Computed values

According to PBE, In2MoO6 (P4_2/mnm, #136) (lattice parameters set to Ga2MoO6 values) has an avg. NN distance rNN of 1.895 Å and a mean In-site bond distance (CN = 6) of 2.045 Å.
According to r2SCAN, orthorhombic calcium titanium oxide (ε_biax = +2% in the (001) plane, all other strains zero) has an avg. NN distance rNN of 2.059 Å, a shortest Ti–X distance (X in the first shell) of 1.975 Å and a longest Ti bond length in the first coordination shell of 1.989 Å.
At the PBEsol level, MnFePtNi (Pmmm) (+2.25% shear strain between [100] and [010]) shows an avg. NN distance rNN of 2.556 Å, a shortest Ni–X distance (X in the first shell) of 2.556 Å and a longest Ni bond length in the first coordination shell of 2.614 Å.
According to r2SCAN, a nanosheet of WReS4 has an avg. NN distance rNN of 2.388 Å, a thickness excluding van der Waals radii of 3.144 Å, a cell parameter a of 3.237 Å, a unit-cell edge length b of 5.518 Å and a mean W-site bond distance (CN = 6) of 2.413 Å.
At the r2SCAN level, Zr3TiPt4Si4 (Pm) (+2% biaxial strain in the (001) plane, other dimensions held) shows an avg. NN distance rNN of 2.572 Å, a shortest Pt–X distance (X in the first shell) of 2.442 Å and a longest Pt bond length in the first coordination shell of 3.097 Å.
At the PBE level, Sn2CSi (R3m) (+1% biaxial strain in the (0001) plane, other dimensions held) shows an avg. NN distance rNN of 2.182 Å, a shortest Si–X distance (X in the first shell) of 1.899 Å and a longest Si bond length in the first coordination shell of 1.899 Å.
According to PBE, BaPbO2S (P4/mmm, #123) (lattice parameters set to BaSnO2S values) has an avg. NN distance rNN of 2.393 Å and a mean Pb-site bond distance (CN = 4) of 2.138 Å.
At the PBEsol level, MnFe (P4/mmm) (+2.4% uniaxial strain along [001], other dimensions held) (remark: doubtful) shows an avg. NN distance rNN of 2.423 Å, a shortest Fe–X distance (X in the first shell) of 2.423 Å and a longest Fe bond length in the first coordination shell of 2.455 Å.
At the rev-vdW-DF2 level, ordered Sn0.5Ge0.5Te2 (Cmc2_1, #36) (ε_biax = +1.5% in the (010) plane, all other strains zero) shows an avg. NN distance rNN of 2.818 Å, a shortest Sn–X distance (X in the first shell) of 2.924 Å and a longest Sn bond length in the first coordination shell of 3.101 Å.
According to PBE, Ba2SnTiO6 (P4/mmm) (+3% shear strain between [100] and [001]) has an avg. NN distance rNN of 2.192 Å, a shortest O–X distance (X in the first shell) of 1.995 Å and a longest O bond length in the first coordination shell of 2.109 Å.
At the PBEsol level, InGa2P3 (I-4m2, #119) (lattice parameters set to InGa2As3 values) shows an avg. NN distance rNN of 2.492 Å and a mean P-site bond distance (CN = 4) of 2.516 Å.
According to PBE, Zn2Si2S3Te3 (C2/m) (+1.5% shear strain between [001] and [010]) has an avg. NN distance rNN of 2.438 Å, a shortest S–X distance (X in the first shell) of 2.202 Å and a longest S bond length in the first coordination shell of 2.720 Å.
At the r2SCAN level, triniobium aluminide (Nb3Al) (Pm-3n, #223) (lattice parameters set to Nb3Pb values) shows an avg. NN distance rNN of 2.754 Å and a mean Al-site bond distance (CN = 12) of 2.991 Å.
According to PBEsol, a sheet of FeGa2S4 (+1.5% biaxial strain in its plane) has an avg. NN distance rNN of 2.297 Å, a thickness excluding van der Waals radii of 9.021 Å, a shortest S–X distance (X in the first shell) of 2.231 Å and a longest S bond length in the first coordination shell of 2.450 Å.
According to PBE+D3(BJ), AgYNF (P3m1) (remark: doubtful) has an avg. NN distance rNN of 2.280 Å and a d_avg (Y site to first-shell neighbours) of 2.243 Å.
According to PBEsol, Si2N2O (Cmc21) (-3% biaxial strain in the (001) plane, other dimensions held) has an avg. NN distance rNN of 1.661 Å, a shortest O–X distance (X in the first shell) of 1.624 Å and a longest O bond length in the first coordination shell of 1.624 Å.